First-principles data

Calculations on an ordered alloy with In substituting for 1 of 4 Ga atoms in gallium nitride in P63mc, hexagonal (wurtzite structure, neutral Ga3InN4 cell of symmetry P3m1, In fills whole (0001) planes, in tension along [0001], other stresses relaxed) with r²SCAN yield a distance between the In-N neighbours that the load stretches most (at 12.5% tensile strain) of 2.473 Å, a distance between the In-N neighbours that the load stretches most (at 14% tensile strain) of 2.564 Å, a distance between the In-N neighbours that the load stretches most (at 14.6% tensile strain) of 2.599 Å, a distance between the In-N neighbours that the load stretches most (at 15% tensile strain) of 2.641 Å, a distance between the In-N neighbours that the load stretches most (at 15.6% tensile strain) of 2.673 Å and a distance between the In-N neighbours that the load stretches most (at 16.2% tensile strain) of 2.721 Å.